DFT results

H|Ge1Si1|H at +0.5% strain with 7×10¹² holes per cm² by VASP (PBE, rigid bands) → Stark shift of the gap 29 meV, gate voltage -0.497 V, capacitance-equivalent thickness 1.75 nm
Br/Si3/CH3 at an electron density of 1.2×10¹³ cm⁻² by our DFT code (LDA, rigid bands) → Stark shift of the gap 25 meV, capacitance-equivalent thickness 1.48 nm
Cl|Si5|NC at −2% strain with 16×10¹² holes per cm² by VASP (PBE, rigid bands) → Stark shift of the gap -54 meV, gate voltage -2.11 V, capacitance-equivalent thickness 1.66 nm